Simulation summary

With DFT (PBEsol), we obtain for hexagonal Ba2MgTe3 (P-6) (remark: doubtful) a directionally averaged hole effective mass (harmonic mean) of 0.936 m0.
Calculations on orthorhombic HfZr3O8 (Amm2) (-3% isotropic strain within the (001) plane) with DFT (PBEsol) (remark: doubtful) yield a directionally averaged hole effective mass (harmonic mean) of 1.171 m0.
Calculations on orthorhombic GeSi3O8 (Fmm2) with vdW-DF-cx (remark: doubtful) yield a directionally averaged hole effective mass (harmonic mean) of 1.562 m0.
With DFT (r2SCAN), we obtain for hexagonal K5LiS3 (P-62m) (remark: doubtful) a directionally averaged hole effective mass (harmonic mean) of 6.382 m0.
Calculations on InGa3N4 (Pm) (-2% uniaxial strain along [010]) with DFT (LDA) yield a directionally averaged hole effective mass (harmonic mean) of 0.281 m0.
With PW91, we obtain for hexagonal Pb6S5Se (P-6m2) a directionally averaged hole effective mass (harmonic mean) of 0.302 m0.
Calculations on Ga2AlN3 (P3m1) with DFT (PBE) yield a directionally averaged hole effective mass (harmonic mean) of 0.487 m0.
Calculations on monoclinic Sc2TaNbO8 (P2) with revTPSS (remark: doubtful) yield a directionally averaged hole effective mass (harmonic mean) of 2.557 m0.
Calculations on CsTlCl3 (Fm-3m) (-1% uniaxial strain along [110]) with DFT (r2SCAN) (remark: doubtful) yield a directionally averaged hole effective mass (harmonic mean) of 0.608 m0.
Calculations on CdMgCl4 (I-4) with DFT (PBE) (remark: doubtful) yield a directionally averaged hole effective mass (harmonic mean) of 3.008 m0.
Calculations on rhombohedral B5P3As2 (R3m) (+3% isotropic strain within the (0001) plane) with SCAN yield a directionally averaged hole effective mass (harmonic mean) of 0.267 m0, an energy relative to the unstrained structure of 27.56 meV atom⁻¹ and a mean in-plane stress (negative in compression) of 11.33 GPa.
Calculations on rhombohedral CoAlO3 (R-3) with AM05 (remark: doubtful) yield a directionally averaged hole effective mass (harmonic mean) of 4.059 m0.
With DFT (LDA), we obtain for orthorhombic AlB5N6 (Amm2) (external pressure of 4.5 GPa) (remark: doubtful) a directionally averaged hole effective mass (harmonic mean) of 1.133 m0.
With DFT (r2SCAN), we obtain for orthorhombic RbYOS (Pmm2) (remark: doubtful) a directionally averaged hole effective mass (harmonic mean) of 0.916 m0.
With mBJ, we obtain for tetragonal KBiTi2O6 (P4/mmm) (remark: doubtful) a directionally averaged hole effective mass (harmonic mean) of 1.721 m0.
Calculations on orthorhombic hafnium silicate (Cmmm) ([010]–[100] shear strain: +1.5%) with DFT (PBE) yield a directionally averaged hole effective mass (harmonic mean) of 1.759 m0, an energy relative to the unstrained structure of 0.571 meV atom⁻¹ and a shear stress component of 1.024 GPa.